Calculated properties

TiSn2SSe5 (P3m1); r²SCAN+rVV10; average volume per atom: 24.5 A^3/atom
Ti2SnPtS8 (P3m1); optB88-vdW; calculated VBM–CBM gap: 0.19 eV
In3BN4 (P-43m); vdW-DF3-opt2; average volume per atom: 12.6 A^3/atom
KCs2F3 (I4/mmm); HSE06; ΔH_f: -2.44 eV per atom
beta-Al2TiO5 (Cmcm), +1.5% biaxial strain in the (100) plane, other dimensions held; TASK; calculated direct band gap: 4.056 eV
In2GaAlSb4 (P-4m2); r2SCAN; K_0: 49 GPa
CaOF (C2/m); N12; average volume per atom: 12.8 A^3/atom
YScPtPd (F-43m); MACE-MPA-0 (machine-learned potential); ΔH_f: -1.04 eV per atom
Cs2TeF4Cl2 (I4/mmm); r2SCAN; ΔH_f: -2.24 eV per atom
CaCu3Si (I4mm); PET-OMat-S (machine-learned potential); isotropic shear modulus μ (Hill approximation): 21.20 GPa; polycrystalline Young's modulus (Hill): 58.63 GPa; elastic tensor component C11: 143.1 GPa; elastic tensor component C12: 24.81 GPa; elastic tensor component C13: 79.55 GPa; elastic tensor component C33: 97.03 GPa
SiC (P3m1), +3% isotropic strain within the (11-20) plane; PBEsol; strain-induced change in total energy: 30.79 meV per atom; half-trace of the in-plane stress tensor (compression negative): 15.20 GPa
D022 NbAl3 (I4/mmm), -2.4% biaxial strain in the (110) plane, other dimensions held; PBEsol; electronic DOS in a window of about ±0.2 eV centered on the Fermi energy: 0.153 states/eV per atom; mean magnitude of the group velocity on the Fermi surface: 2.936 10⁵ m/s; strain-induced change in total energy: 21.28 meV per atom; half-trace of the in-plane stress tensor (compression negative): -9.617 GPa
BeMg3Te4 (Cm), -0.5% uniaxial strain along [010]; r2SCAN (remark: without LO-TO splitting); highest-frequency Γ mode without LO–TO splitting: 426 cm-1
CaSnN2 (I-42d); PET-OMAD-S (machine-learned potential) (remark: doubtful: the cell is unstable against strain in DFT); isotropic shear modulus μ (Hill approximation): 47.55 GPa; polycrystalline Young's modulus (Hill): 122.2 GPa; elastic tensor component C11: 244.9 GPa; elastic tensor component C12: 72.85 GPa; elastic tensor component C13: 64.58 GPa; elastic tensor component C33: 84.50 GPa
CrGeF6 (R-3); r²SCAN-L; highest spin moment of any atom: 3.557 μ_B
VMo2 (P-3m1); PBEsol+DMFT; maximum long-time d-shell magnetic moment in the paramagnetic phase: 0.110 μ_B; max. d-shell μ_inst: 1.850 μ_B; quasiparticle mass renormalization: 1.159